Task: estimate the r²SCAN on HSE06 geometries result for Pt in an interstitial position in 4H-silicon carbide in P6_3mc, hexagonal (4H polytype, charge +1, spin 1/2, about C1 symmetry, nucleus: C with 4 Si at 1.80 to 1.90 Å, 2.84 Å from the atom with the most spin).
Answer: integrated spin magnetization in the atom's Voronoi volume 0.047 electrons

Q: What does PBEsol on HSE06 geometries give for a pair made of H in an interstitial position and a Ta atom occupying a Hf lattice site in baddeleyite-type hafnium oxide (charge -1, spin 1/2, about C1 symmetry, nucleus: Hf with 7 O at 2.06 to 2.23 Å, 3.95 Å from the atom with the most spin)?
A: The integrated spin magnetization in the atom's Voronoi volume is 0.007 electrons.